DFT results

CdPbSSe (P3m1)
functional: PBEsol
hole mass (harmonic mean over directions): 0.656 m_e

SnMgO2 (Pm, #6), under 2.5 GPa
functional: PBE+D3(BJ)
remark: doubtful
hole mass (harmonic mean over directions): 2.513 m_e